Computed values

With r²SCAN, we obtain for TiMnH4 [R-3m] a formation enthalpy of -0.30 eV per atom.
With r²SCAN, we obtain for In3AlH2Te4 [P2/m] a formation enthalpy of -0.33 eV per atom.
Calculations on KSCN [Pbcm] with r²SCAN yield a formation enthalpy of -0.53 eV per atom. When it is measured, the formation enthalpy is -200.2 kJ/mol (298 K).
With GGA-PBE, we obtain for LiMnF3 [Pnna] a formation enthalpy of -2.55 eV per atom.
With HSE, we obtain for NaBe2AlSe4 [I-4] a formation enthalpy of -0.94 eV per atom.
With r²SCAN, we obtain for BaCrHO2 [Ama2] a formation enthalpy of -2.08 eV per atom.
Calculations on SrFeInO4 [R3m] with r2SCAN+U yield a formation enthalpy of -2.10 eV per atom.
With r2SCAN+rVV10, we obtain for Pb2MgF6 [R3] a formation enthalpy of -2.93 eV per atom.
Calculations on Li3Co3Te2O12 [P-1] with r2SCAN+rVV10 yield a formation enthalpy of -1.51 eV per atom.
With r²SCAN, we obtain for Li2AlRhS4 [C2/c] a formation enthalpy of -1.21 eV per atom.
Calculations on ReBeP [I4mm] with r²SCAN yield a formation enthalpy of -0.42 eV per atom.
Calculations on In2ZrF6 [Pnnm] with GGA-PBE yield a formation enthalpy of -2.85 eV per atom.
With HSE, we obtain for Lu2O2(SeO3) [P21/c] a formation enthalpy of -2.63 eV per atom.
Calculations on Cs2CoO3 [C2/m] with r2SCAN+U yield a formation enthalpy of -1.36 eV per atom.
Calculations on Rb2NaTlTe4 [P-6m2] with r2SCAN+rVV10 yield a formation enthalpy of -0.73 eV per atom.
Calculations on BaRuSi [P4/nmm] with r2SCAN+rVV10 yield a formation enthalpy of -0.61 eV per atom.
Calculations on Be5As2Se2 [P-4m2] with r²SCAN yield a formation enthalpy of -0.51 eV per atom.
Calculations on CsCuHgTe2 [I-4m2] with r²SCAN yield a formation enthalpy of -0.48 eV per atom.
With r2SCAN+D4, we obtain for BiSbTeSe2 [R-3m] a formation enthalpy of -0.32 eV per atom.
With GGA-PBE, we obtain for ZrO2 [C2/m] a formation enthalpy of -3.38 eV per atom. When ZrO2 (phase not stated) is measured, the formation enthalpy is -1090 kJ/mol, or -3.78 eV/atom (298 K).
Calculations on Rb2NiPtF6 [I4/mmm] with r2SCAN+U yield a formation enthalpy of -2.26 eV per atom.
Calculations on CuBe3S4 [P-4m2] with r2SCAN+rVV10 yield a formation enthalpy of -0.96 eV per atom.
Calculations on BaMnCl4 [Cmc21] with r2SCAN+U+rVV10 yield a formation enthalpy of -2.27 eV per atom.
Calculations on Fe2IrO6 [P42/mnm] with r2SCAN+U yield a formation enthalpy of -1.28 eV per atom.